- α-quartz SiO<sub>2</sub>, Ga substituting for Si neighboring N substituting for O, charge 0, spin 1, about C1 symmetry, nucleus: N with 1 Si at 1.77 Å and 1 Ga at 2.00 Å, part of the defect and with the most spin: PBEsol on HSE06 geometries isotropic ¹⁴N hyperfine coupling a 18.9 MHz, axial ¹⁴N hyperfine coupling b (A∥ = a + 2b) -20.1 MHz, quadrupole coupling eQVzz/h of ¹⁴N -4.37 MHz, net spin on the atom (in its Voronoi cell) 1.687 electrons
- Al<sub>2</sub>O<sub>3</sub>(0001) (α phase, clean surface), C atom (in C3H5O2; bonded to 2 H and 2 C) of reacted EtCOOH (split into C3H5O2 (on Al) and H (on O)), θ = 0.73 nm⁻²: PBEsol ΔSCF on r2SCAN+rVV10 geometries (remark: other products may be lower) core-level C 1s binding energy (from the vacuum level of the adsorbate-free surface, calibrated to one measured line) 290.60 eV
- Ir(111)-(2×2) with 0.25 ML of O in fcc sites, I atom (bonded to Si) of intact adsorbed SiH2I2, θ = 0.98 nm⁻²: r2SCAN ΔSCF on r2SCAN+rVV10 geometries (remark: not checked against measurements; at best metastable, as a reacted form is lower) initial-state part of the I 3d5/2 shift (relative to I bonded to Si in gaseous SiH2I2, after adding the adsorbate-free surface's work function) -0.60 eV
- a shorted capacitor of tetragonal (P4mm) PbTiO3 (001) between Pt(001) electrodes, 17 cation planes thick, ending in PbO, at -1% biaxial strain, fcc Pt strained to fit the film, abrupt single-domain model, planes counted from the interface that the polarization points away from: r2SCAN+rVV10 (remark: not checked against measurements) density of states at the Fermi level in cation plane 1 0.14 per eV per cation, density of states at the Fermi level in cation plane 2 0.032 per eV per cation, density of states at the Fermi level in cation plane 3 0.0047 per eV per cation, density of states at the Fermi level in cation plane 4 0.0010 per eV per cation, density of states at the Fermi level in cation plane 5 0.00013 per eV per cation, density of states at the Fermi level in cation plane 6 3e-05 per eV per cation
- Lu<sub>3</sub>Ir (Pnma, orthorhombic), after r2SCAN structural relaxation, unit cell with c < a < b: HSE06 ballistic conductance per area (across the (111) plane) 0.263 ×10¹⁵ S/m²
- amorphous phase of Si<sub>3</sub>N<sub>4</sub>, one Kr atom, in a ring of 5 Si and 5 N atoms at the bottleneck of a single cell, with a closest contact of 2.39 Å (Kr–Si), centered 1.68 Å from the nearest atom in the unperturbed amorphous structure: rev-vdW-DF2 on r2SCAN+rVV10 geometries (remark: not checked against measurements; a learned potential made the glass; bonds of the glass change; a lower path may be missing) barrier to permeation (highest point of the easiest path through the glass, relative to the free gas) 8.66 eV, barrier to diffusion (highest point of the easiest path through the glass, relative to the lowest site) 6.99 eV
- 4-cation-layer rutile (P42/mnm) GeO<sub>2</sub>(110) slab in vacuum, 1 adsorbed NH<sub>3</sub> per face in a 2×1 cell (36 Å²): LDA on r2SCAN+rVV10 geometries (remark: not checked against measurements; sensitive to the arrangement of H) magnitude of the difference between its faces' vacuum levels 0.00 eV
- gaseous SnF3Cl, name: chlorotrifluorotin: ωB97X-D3(BJ) Sn-F distance (center to ligand) 1.884 Å, Sn-Cl distance 2.253 Å, smallest Cl-Sn-F angle 111 degrees, largest Cl-Sn-F angle 112 degrees, F-Sn-F angle 107 degrees